Computed values

Compound	Space group	System	Functional	Remark	Activation energy of diffusion at a fixed vacancy concentration [eV]
RuTi	Pm-3m	vacancy-mediated Hf diffusion, substituting for Ti, as a complex with a vacant Ti site	optB86b-vdW on r2SCAN geometries	the same calculation in r2SCAN missed its lab check	2.60
TaB2	P6/mmm	vacancy-mediated vanadium diffusion, substituting for Ta, as a complex with a vacant Ta site	optB86b-vdW on r2SCAN geometries	the same calculation in r2SCAN missed its lab check	5.56
Ni2Al3	P-3m1	vacancy-mediated Co diffusion, substituting for Ni, as a complex with a vacant Ni site	RPBE on r2SCAN geometries	the same calculation in r2SCAN missed its lab check	2.52
Ti5Si3	P63/mcm	vacancy-mediated Zr diffusion, substituting for Ti, as a complex with a vacant Ti site	r²SCAN	this method missed its lab check; a structure wasn't relaxed in its final electronic state	2.92
PtAl2	Fm-3m	vacancy-mediated In diffusion, substituting for Al, as a complex with a vacant Al site	optB86b-vdW on r2SCAN geometries	the same calculation in r2SCAN missed its lab check	0.72
W2C	P-31m	vacancy-mediated Sb diffusion, substituting for W, as a complex with a vacant W site	RPBE on r2SCAN geometries	the same calculation in r2SCAN missed its lab check	1.91
HfC	Fm-3m	vacancy-mediated In diffusion, substituting for C, as a complex with a vacant C site	RPBE on r2SCAN geometries	the same calculation in r2SCAN missed its lab check	3.31
RhAl	Pm-3m	vacancy-mediated Pt diffusion, substituting for Al, as a complex with a vacant Al site	r²SCAN	this method missed its lab check; an upper bound	2.68
TiC	Fm-3m	vacancy-mediated Bi diffusion, substituting for Ti, as a complex with a vacant Ti site	optB86b-vdW on r2SCAN geometries	the same calculation in r2SCAN missed its lab check; a lower path may be missing	2.30
Pd2Si	P-62m	vacancy-mediated Zr diffusion, substituting for Pd, as a complex with a vacant Pd site	RPBE on r2SCAN geometries	the same calculation in r2SCAN missed its lab check; the whole cell distorts, so it may depend on the cell's size	1.19
Ti3SiC2	P63/mmc	vacancy-mediated Bi diffusion, substituting for Si, as a complex with a vacant Si site	r²SCAN	this method missed its lab check	0.63
Ti2AlC	P63/mmc	vacancy-mediated Ni diffusion, substituting for Al, as a complex with a vacant Al site	RPBE on r2SCAN geometries	the same calculation in r2SCAN missed its lab check; a lower path may be missing	0.67
CoSi2	Fm-3m	vacancy-mediated Pt diffusion, starting from Pt_Si + V_Si, lowest-energy pair with Pt moved to the Co site	r²SCAN	this method missed its lab check; a structure wasn't relaxed in its final electronic state; an upper bound	1.15
Nb4N3	I4/mmm	vacancy-mediated Cd diffusion, substituting for Nb, as a complex with a vacant Nb site	r²SCAN	this method missed its lab check	3.38
Ta2AlC	P63/mmc	Hf migration by the vacancy mechanism, starting from Hf on Al's site and a vacancy of Al, whose lowest pair has Hf moved to Ta's site	r²SCAN	this method missed its lab check	1.27
RuAl	Pm-3m	Si migration by the vacancy mechanism, starting from Si on Ru's site and a vacancy of Ru, whose lowest pair has Si moved to Al's site	RPBE on r2SCAN geometries	the same calculation in r2SCAN missed its lab check	0.83